Simulation summary

vdW-DF3-opt1 gives TaNb₅Mo₆ (No. 71) (remark: doubtful: it includes the strain energy of another functional's geometry) a formation energy per atom of -0.14 eV/atom.

PBEsol predicts that MgLaInSiO₆ (No. 82) has a formation energy per atom of -2.68 eV/atom.

LDA gives Ag₈Sn₃ (No. 12) (remark: doubtful: it includes the strain energy of another functional's geometry) a formation energy per atom of 0.01 eV/atom.

HSE06 predicts that η-AuSn₄ (No. 68) (remark: doubtful: it includes the strain energy of another functional's geometry) has a formation energy per atom of 0.00 eV/atom. In the lab, AuSn4 (phase not stated) shows a formation enthalpy of -9.25 kcal/mol (298.15 K).

PET-OMat-S (machine-learned potential) predicts that Mo₂WPt₆Cu₃ (No. 65) has a formation energy per atom of -0.28 eV/atom.

HSE06 gives Zr6NbRh5 (Immm) (remark: doubtful: it includes the strain energy of another functional's geometry) a formation energy per atom of -0.79 eV/atom.

r2SCAN+D4 gives Ag₇In₆ (No. 166) a formation energy per atom of -0.01 eV/atom.

PET-OMat-S (machine-learned potential) predicts that Ni15Sn4Sb (P4/mmm) has a formation energy per atom of -0.18 eV/atom.

r2SCAN gives Ir₂RhS₈ (No. 2) a formation energy per atom of -0.46 eV/atom.

r2SCAN gives Y₃Ag₂Si₄ (No. 12) a formation energy per atom of -0.66 eV/atom.

SCAN+rVV10 predicts that BaPdO3 (C2/m) (remark: doubtful: it includes the strain energy of another functional's geometry) has a formation energy per atom of -1.80 eV/atom.

AM05 gives AuAg (No. 51) a formation energy per atom of -0.05 eV/atom. In experiments on Ag0.5Au0.5 (alloy, Fm-3m), the formation enthalpy is -0.95 kcal/mol, or -0.0412 eV/atom (solid solution).

MACE-MPA-0 (machine-learned potential) predicts that BaLa₅Sb₆ (No. 12) has a formation energy per atom of -1.19 eV/atom.

MS0 gives Zr2MoO6 (C2/m) (remark: doubtful: it includes the strain energy of another functional's geometry) a formation energy per atom of -3.03 eV/atom.

PBEsol gives Zr₆Al₂P (No. 189) a formation energy per atom of -0.64 eV/atom.

BEEF-vdW gives SrMnTeO₆ (No. 149) (remark: doubtful: it includes the strain energy of another functional's geometry) a formation energy per atom of -1.88 eV/atom.

HSE06 gives Hf₂Ni₄ZnGa (No. 164) (remark: doubtful: it includes the strain energy of another functional's geometry) a formation energy per atom of -0.51 eV/atom.

PET-MAD-S 1.6 (machine-learned potential) predicts that Sr₆N₂BiSb (No. 225) has a formation energy per atom of -1.13 eV/atom.

r2SCAN predicts that InGaAlSb₃ (No. 156) has a formation energy per atom of -0.23 eV/atom.

SevenNet-0 (machine-learned potential) predicts that Fe₂NiZnN (No. 123) has a formation energy per atom of -0.13 eV/atom.

r2SCAN gives In6Al3GaP10 (Pm) a formation energy per atom of -0.46 eV/atom.

vdW-DF-C09 predicts that La6InPbGe (P-6) (remark: doubtful: it includes the strain energy of another functional's geometry) has a formation energy per atom of -0.47 eV/atom.

rVV10 predicts that TiSnTaS₆ (No. 8) has a formation energy per atom of -1.01 eV/atom.

r2SCAN gives SrY2S3 (P-3m1) a formation energy per atom of -2.35 eV/atom.

PET-OMAD-S (machine-learned potential) predicts that ordered HfTa₁.₅Nb₀.₅WSi₂ (No. 6) has a formation energy per atom of -0.54 eV/atom.

SevenNet-l3i5 (machine-learned potential) gives Rh₂NiAl₃ (No. 123) a formation energy per atom of -0.96 eV/atom.

PET-OMat-S (machine-learned potential) predicts that U₃Fe₂PtGa₃ (No. 174) has a formation energy per atom of -0.36 eV/atom.

r2SCAN predicts that Mn₁₀FeNiCo₈ (No. 139) (remark: doubtful) has a formation energy per atom of -0.13 eV/atom.

mBEEF gives KTl₂Br₃ (No. 71) (remark: doubtful: it includes the strain energy of another functional's geometry) a formation energy per atom of -1.38 eV/atom.

MACE-MPA-0 (machine-learned potential) gives NiAl₅ (No. 123) a formation energy per atom of -0.21 eV/atom.

r2SCAN gives Cd₄Zn₂Se₅Te (No. 8) a formation energy per atom of -0.73 eV/atom.

LDA gives MnCo₄Ge₆ (No. 121) (remark: doubtful: it includes the strain energy of another functional's geometry) a formation energy per atom of -0.20 eV/atom.